DFT results

Ti₂Nb₇WSe₁₆ (space group P6̄m2) by r2SCAN+rVV10 (remark: the magnetic order is undecided) -> magnetization M 0.06 μ_B/atom
FeNi₄Ga₆ (space group Immm) by r²SCAN -> magnetization M 0.00 μ_B/atom
BaSrFeWO6 (space group Cm) by r2SCAN+U -> magnetization M 0.00 μ_B/atom
GeS₃ (space group P2₁2₁2₁) by r²SCAN -> magnetization M 0.00 μ_B/atom
Sr₂HfS₃ (space group P6₃/mmc) by r2SCAN+rVV10 -> magnetization M 0.00 μ_B/atom
Ti₇Tc₃O₂₀ (space group I4₁md) by r2SCAN+U (remark: the magnetic order is undecided) -> magnetization M 0.00 μ_B/atom
LaNbO₃ (space group Pbca) by r²SCAN -> magnetization M 0.00 μ_B/atom
ZnMo₂O₇ (space group C2/c) by r²SCAN -> magnetization M 0.00 μ_B/atom